Simulation summary

At the RPBE on rescaled rev-vdW-DF2 geometries level, Sn substituting for one Si atom at a depth of 4.4 Å in Si-terminated tetragonal WSi₂(112) (remark: the same calculation in rev-vdW-DF2 missed its lab check on pure metals) shows a substitution energy E_sub (Sn from solid α-Sn, Si to solid Si) of 2.18 eV.